ordered Mg0.5Zn0.5S in P-4m2, no. 115
functional: RPA on RPBE's orbitals, for r2SCAN's lowest face
surface energy by the RPA: 0.65 J/m²

Lu2MnTiO6 in P21/c, no. 14
functional: HSE06
volume: 11.4 Å³ per atom

beta-TaON in P21/c
functional: PBEsol
bulk modulus: 290 GPa

AlVO3 in R3c, no. 161
functional: HSE06
formation energy: -2.92 eV per atom

K3Bi2I6Br3 in P-3m1, (10-10) surface
functional: r2SCAN+rVV10
remark: perhaps lowered by a distortion
surface energy: 0.11 J/m²

GdCuS2 in P21/c, no. 14
functional: HSE06
calculated band gap: 2.28 eV

YCu4Al8 in I4/mmm, no. 139
functional: r²SCAN
root-mean-square Fermi velocity: 6.70 10⁵ m/s
plasma frequency along a: 4.38 eV
plasma frequency along b: 4.38 eV
plasma frequency along c: 4.47 eV

Ag2GeTeS2 in Cc
functional: r²SCAN
bulk modulus: 31 GPa

Mn2ZnGa in P4/mmm
functional: r²SCAN
volume: 14.2 Å³ per atom

LiSnN in P63mc, no. 186
functional: r2SCAN+rVV10
shear modulus: 29 GPa
Young's modulus: 75 GPa

tungsten (W)
functional: r²SCAN
shear modulus: 162 GPa
Young's modulus: 416 GPa
experimental value: shear modulus = 152 GPa (single crystal, same in all directions), Young's modulus = 410 GPa (bcc)

Sr23Hf4OsO32 in Cmmm, no. 65, (3 1 0) surface plane
functional: r²SCAN
remark: may be polar
surface energy: 1.00 J/m²

Ba4Cu2Sc2O9 in Pmmm
functional: r²SCAN
volume: 15.9 Å³ per atom

AcPt2Al in P63/mmc, no. 194
functional: r²SCAN
density: 12.07 g/cm³
energy above competing phases: 48 meV/atom
cohesive energy: 5.80 eV/atom
states at Fermi level: 0.46 per eV per atom

ordered CdGeAs0.5P1.5 in C2, no. 5, (3 0 -1) surface plane
functional: r²SCAN
ionization energy: 5.30 eV

Zr6ZnGa in Pm-3, no. 200, (3 1 2) surface plane
functional: r²SCAN
work function: 3.48 eV